compound & space group & functional & result \\
\hline
Na5Bi(P2O7)2 & P-1 & r2SCAN meta-GGA & m*$_{h}$ (21° off [10$\bar{1}$]) 6.6 m₀; m*$_{h}$ (2° off [1$\bar{1}$1]) 25 m₀ \\
CsKZnCl$_{4}$ & P2$_{1}$/m & r²SCAN+rVV10 & occupation n_3p per Cl atom 5.7; occupied Cl 3p band center relative to the valence band maximum -1.18 eV \\
Ta$_{4}$MoC$_{4}$ & I4/m & r2SCAN meta-GGA & unscreened Drude plasma frequency ħω_p 4.02 eV; lowest of the three principal unscreened plasma energies 3.37 eV; first (lowest) plasmon energy 23.78 eV; fraction of incident sunlight absorbed by an opaque specimen 43 %; daylight transmission at 10 nm thickness 21 %; spectral extent of optical hyperbolicity 0.00 eV \\
Rb2NaAlP2 & Ibam & r²SCAN+rVV10 & energy separation ΔE to the next valence band 0.23 eV \\
Y$_{2}$TiNbGe$_{2}$ & P$\bar{4}$m2 & r2SCAN meta-GGA & electric field gradient V$_{zz}$ at Nb -1.83 ×10²¹ V/m²; η of the EFG at Nb 0.00; Nb quadrupolar coupling constant C$_{Q}$ (absolute value) 14.1 MHz; max. NQR freq. (Nb) 2.35 MHz; electric field gradient V$_{zz}$ at Ge 0.96 ×10²¹ V/m²; η of the EFG at Ge 0.33 \\
SrIrSi & P4/nmm & r²SCAN+rVV10 & elastic constant C$_{11}$ 177 GPa; elastic constant C$_{12}$ 55.7 GPa; elastic constant C$_{13}$ 19.3 GPa; elastic constant C$_{33}$ 26.7 GPa; elastic constant C$_{44}$ 26.1 GPa; elastic constant C$_{66}$ 89.5 GPa \\
SrAlO(BO$_{3}$) & Pccn & r2SCAN meta-GGA & distance to the convex hull 1 meV atom⁻¹; cohesive energy of the solid 6.41 eV/atom; density 3.27 g/cm^3 \\
RbBa$_{2}$BiO & P4/mmm & r²SCAN+rVV10 & occupation n_6p per Bi atom 4.8; occupied Bi 6p band center relative to the valence band maximum -1.04 eV; occupation n_2p per O atom 5.4; occupied O 2p band center relative to the valence band maximum -2.47 eV \\
Mg4HfPd15 & P4/mmm & r2SCAN meta-GGA & DOS at the Fermi level 0.79 per eV per atom \\
C$_{17}$H$_{18}$N$_{2}$S$_{2}$ & P$\bar{1}$ & r²SCAN+SOC & hole-band spin splitting 0.00 meV; valence-band spin-splitting coefficient α 0.00 eV Å; spin-orbit-induced spin splitting in the conduction band 0.00 meV; conduction band spin splitting parameter α$_{c}$ 0.00 eV Å \\
Cs$_{4}$OsO$_{4}$ & I4/m & r2SCAN meta-GGA & O quadrupolar coupling constant C$_{Q}$ (absolute value) 1.22 MHz; max. NQR freq. (O) 0.323 MHz \\
LaZn$_{3}$In & Cmme & r2SCAN meta-GGA & volume-specific absorption cross-section σ$_{abs}$/V of a small sphere in H₂O (400–700 nm) 16 μm²/μm³; volume-specific absorption cross-section σ$_{abs}$/V of a small sphere in H₂O (700–1350 nm) 6.3 μm²/μm³ \\
C6H7AuN4 & P-1, no. 2 & HSE06 hybrid DFT & calculated VBM–CBM gap 4.71 eV \\
Sr$_{2}$CmO$_{4}$ & Pbam & HSE06 hybrid DFT & calculated VBM–CBM gap 1.80 eV \\
Na$_{2}$MgZr$_{2}$Te$_{6}$ & C2/m & r²SCAN+rVV10 & electric field gradient V$_{zz}$ at Na 0.12 ×10²¹ V/m²; η of the EFG at Na 0.65; Na quadrupolar coupling constant C$_{Q}$ (absolute value) 0.302 MHz; max. NQR freq. (Na) 0.161 MHz; electric field gradient V$_{zz}$ at Mg -0.36 ×10²¹ V/m²; η of the EFG at Mg 0.39 \\
BaCdGe & P6$_{3}$/mmc & r2SCAN meta-GGA & occupation n_4p per Ge atom 4.2; band center ε_4p − E$_{F}$ of occupied Ge states -1.76 eV \\
NpHBr$_{5}$ & C2/c & r²SCAN+rVV10 & magnetization M 0.43 Bohr magnetons per atom \\
RbMn(SO$_{4}$)$_{2}$ & C2/m & r²SCAN+U & average Rb Bader charge 0.92 e; average Mn Bader charge 1.97 e; average S Bader charge 4.09 e; average O Bader charge -1.38 e \\
In5Cl9 & R-3c & r²SCAN+rVV10 & energy separation ΔE to the next valence band 0.00 eV \\
C$_{8}$H$_{10}$O$_{5}$ & P2$_{1}$ & r²SCAN+rVV10 shifted to the HSE06 gap & photon energy hν at the 1 per micron onset of direct absorption 4.94 eV; calculated absorption onset relative to the band gap 0.00 eV; photon energy hν at the 10 per micron onset of direct absorption 4.96 eV; linear absorption coefficient (direct transitions, 589 nm) 0.00 per μm; ideal solar cell efficiency for a 0.5 μm thick absorber with direct absorption only 0.0 % \\
Zr2MnIr & P4/mmm & r2SCAN meta-GGA & DOS at E$_{F}$ with SOC 0.66 per eV per atom; SOC-corrected cohesive energy 5.68 eV/atom \\
Rb$_{2}$K$_{3}$OsO$_{6}$ & C2/m & r2SCAN meta-GGA & magnitude of the Os spin magnetic moment with spin-orbit coupling 0.35 μB \\
Ti4CoNiAs2 & Pm & r2SCAN meta-GGA & 3d-projected local density of states at the Fermi level per eV per titanium atom 0.84; 3d-projected local density of states at the Fermi level per eV per cobalt atom 0.48; 3d-projected local density of states at the Fermi level per eV per nickel atom 0.35; 4s-projected local density of states at the Fermi level per eV per arsenic atom 0.006; 4p-projected local density of states at the Fermi level per eV per arsenic atom 0.079 \\
PdAg$_{2}$Ga$_{8}$ & C2/m & r2SCAN meta-GGA & reflectivity (450 nm) 75 %; reflectivity (550 nm) 76 %; reflectivity (633 nm) 76 %; reflectivity (650 nm) 76 % \\
Y$_{8}$As$_{3}$PSe$_{3}$ & R$\bar{3}$m & r²SCAN+rVV10 & average Y Bader charge 1.62 e; average As Bader charge -2.03 e; average P Bader charge -2.04 e; average Se Bader charge -1.61 e \\
MgPtAl5 & P4/mmm & r2SCAN meta-GGA & occupation n_5d per Pt atom 9.0; band center ε_5d − E$_{F}$ of occupied Pt states -5.10 eV; occupation n_3p per Al atom 2.3; band center ε_3p − E$_{F}$ of occupied Al states -4.06 eV \\
Ba$_{2}$SrMg$_{9}$ & R$\bar{3}$m & r2SCAN meta-GGA & unscreened Drude plasma frequency ħω_p 3.45 eV; lowest of the three principal unscreened plasma energies 3.23 eV; first (lowest) plasmon energy 9.25 eV; plasmonic FOM (−Re ε/Im ε) at 633 nm 0.81; fraction of incident sunlight absorbed by an opaque specimen 28 %; daylight transmission at 10 nm thickness 33 % \\
Cs2Bi2ZnSe5 & Pnma & r²SCAN+rVV10 & average volume of cesium atoms by Bader partitioning 38.7 Å3; average volume of bismuth atoms by Bader partitioning 24.0 Å3; average volume of zinc atoms by Bader partitioning 14.6 Å3; average volume of selenium atoms by Bader partitioning 36.6 Å3 \\
LaAgNb$_{2}$O$_{7}$ & I$\bar{4}$m2 & r2SCAN meta-GGA & bulk modulus B 109 GPa \\
Ni2Cu8Au & C2/m & r2SCAN meta-GGA & occupation n_3d per Ni atom 9.0; band center ε_3d − E$_{F}$ of occupied Ni states -1.44 eV; occupation n_3d per Cu atom 9.8; band center ε_3d − E$_{F}$ of occupied Cu states -2.93 eV; occupation n_5d per Au atom 9.7; band center ε_5d − E$_{F}$ of occupied Au states -5.29 eV \\
MgV$_{4}$S$_{8}$ & P$\bar{1}$ & r2SCAN meta-GGA & ΔH$_{f}$ -1.21 eV/atom \\
TiNbB$_{4}$ & Immm & r2SCAN meta-GGA & interband ε$_{2}$ at 0.5 eV 46; interband ε$_{2}$ at 0.75 eV 33; interband ε$_{2}$ at 1 eV 27; interband ε$_{2}$ at 1.25 eV 22; interband ε$_{2}$ at 1.5 eV 19; interband ε$_{2}$ at 2 eV 15 \\